Simulation summary

Zr2Se3 [R-3] | isotropic Eliashberg theory in r²SCAN | r2SCAN superconducting transition temperature from isotropic Eliashberg theory: 1.2 K
Be4Te3S [I-42m] | r²SCAN+rVV10 | cell volume per atom: 20 A^3/atom